monoclinic NbS2Br2 [C2/m] by a calculation of effective masses (r2SCAN on HSE06+D3's structure, without spin-orbit coupling) => direction-averaged hole mass 2.48 mₑ, m*_DOS,e 1.35 mₑ, electron effective mass along the lightest direction (r2SCAN) 0.79 mₑ, maximum directional electron effective mass 3.07 mₑ, energy separation to the next conduction band at the CBM 0.73 eV, hole DOS mass 4.42 mₑ
cubic ScAu2In [Fm-3m] by PBEsol with the coupling to phonons => Sommerfeld coefficient 6.94 mJ/(mol K²)
tetragonal NdIr4B4 [P42/n] by r2SCAN+rVV10 => transport spin polarization (negative if minority spins dominate) 0.0 %, RMS Fermi velocity vF,rms 3.47 10⁵ m/s, ωp,min over all directions 1.67 eV, ρ × λ 29.8 10⁻¹⁶ Ω m², ρλ along the best axis 15.8 10⁻¹⁶ Ω m², worst-axis ρλ product 53.2 10⁻¹⁶ Ω m²
monoclinic TlAg3S2 [C2/m] by r²SCAN => formation energy -0.20 eV per atom [lab value: TlAg3S2 (phase not stated): formation enthalpy -118 kJ/mol (298 K, EMF)]
Rb2Ba2O3 [I213] by r²SCAN => volume per atom 23.9 Å^3/atom
schiavinatoite (NbBO4), temperature: 300 by Boltzmann equation in PET-MAD, on a structure that the potential relaxed and DFT didn't => ratio of coherences' conductivity κC to total lattice thermal conductivity at 300 K (Boltzmann equation, machine-learned force field) 2 %, τ_4ph⁻¹/τ_tot⁻¹ for heat-carrying phonons at T = 300 K (machine-learned potential, Boltzmann equation) 3 %, mean free path above which phonons carry half of the heat at 300 K (Boltzmann transport, machine-learned potential) 97.3 nm
MgInN [P-3m1] by r2SCAN+rVV10 => formation energy -0.42 eV per atom
trigonal K9Se [P-3m1] by r²SCAN => net magnetization 0.00 Bohr magnetons per atom
cubic Ca3SnS4 [Pm-3m] by HSE06 => computed minimum vertical gap between the valence and conduction bands 0.34 eV, density 3.23 g/cm³, E_hull (compound itself excluded from the hull) 23 meV per atom
orthorhombic KBr3 [Pbca] by r2SCAN+rVV10 => density 3.52 g/cm³, E_hull (compound itself excluded from the hull) 13 meV per atom, atomization energy per atom 2.37 eV per atom
rhombohedral K2TaNbO6 [R3m] by r²SCAN => density 5.79 g/cm³, E_hull (compound itself excluded from the hull) 3 meV per atom, atomization energy per atom 6.16 eV per atom
monoclinic TaI3F6 [C2] by r2SCAN+D4 => volume per atom 24.5 Å^3/atom